Calculated properties

Calculations on Bi_Nb (site 1 of 2) in Nb4TaHfN6 in P-6m2, no. 187 (Bi doping level: 25%) with rMS-RPBEl yield a N(E) within ~0.4 eV of EF of 0.262 states/eV per atom. Calculations on SnSiGe2 in Pmc2_1, no. 26 with vdW-DF2 (remark: doubtful: it includes the strain energy of another functional's geometry) yield a formation energy of 0.19 eV atom⁻¹. With PET-OMat-S (machine-learned potential), we obtain for Cd_Bi in rhombohedral Bi in R-3m, no. 166 (1-in-32 replacement) a substitution energy E_sub of 0.87 eV. Calculations on ZnPSeS2 in C2/m with r2SCAN+D3(BJ) yield a me* of 0.27 m₀.